When C15H13NO5 in P1 is calculated with r²SCAN+rVV10, the average Bader charge of C is 0.18 e, the average Bader charge of H is 0.12 e, the average Bader charge of O is -0.91 e and the average Bader charge of N is 0.37 e. We ran r2SCAN on V12IrAl3 in Pmmm and found that its average Bader charge of V is 0.30 e, its average Bader charge of Ir is -2.42 e and its average Bader charge of Al is -0.39 e. When GdNiIn in P-62m is calculated with r2SCAN, the average Bader charge of Gd is 1.41 e, the average Bader charge of Ni is -1.05 e and the average Bader charge of In is -0.36 e. We ran r²SCAN+rVV10 on FrGa3I8 in C2/m and found that its average Bader charge of Fr is 0.86 e, its average Bader charge of Ga is 0.90 e and its average Bader charge of I is -0.45 e. When Tl3Np2PuSe6 in C2/m is calculated with r²SCAN+rVV10, the average Bader charge of Tl is 0.56 e, the average Bader charge of Np is 1.78 e, the average Bader charge of Pu is 1.69 e and the average Bader charge of Se is -1.15 e. When Cs6PoO6 in R-3 is calculated with r2SCAN, the average Bader charge of Cs is 0.80 e, the average Bader charge of Po is 2.87 e and the average Bader charge of O is -1.28 e. When Ni6Cu5Sn in Cmmm is calculated with r2SCAN, the average Bader charge of Ni is -0.10 e, the average Bader charge of Cu is 0.01 e and the average Bader charge of Sn is 0.54 e. We ran r2SCAN on MnZr4Se8 in C2/m and found that its average Bader charge of Mn is 1.10 e, its average Bader charge of Zr is 1.92 e and its average Bader charge of Se is -1.10 e. We ran r2SCAN on CaTa2F11 in Ibam and found that its average Bader charge of Ca is 1.75 e, its average Bader charge of Ta is 3.10 e and its average Bader charge of F is -0.72 e. We ran r²SCAN+rVV10 on C5H4MgN2O5 in P21 and found that its average Bader charge of Mg is 1.78 e, its average Bader charge of C is 1.11 e, its average Bader charge of O is -1.32 e, its average Bader charge of N is -1.34 e and its average Bader charge of H is 0.49 e. We ran r²SCAN+U on ordered Ba0.75Sr1.25CuCoO6 in Cm and found that its average Bader charge of Ba is 1.59 e, its average Bader charge of Sr is 1.64 e, its average Bader charge of Cu is 1.41 e, its average Bader charge of Co is 1.73 e and its average Bader charge of O is -1.06 e. When AgP2HS6 in C2/c is calculated with r2SCAN, the average Bader charge of Ag is 0.49 e, the average Bader charge of P is 1.60 e, the average Bader charge of H is 0.25 e and the average Bader charge of S is -0.66 e.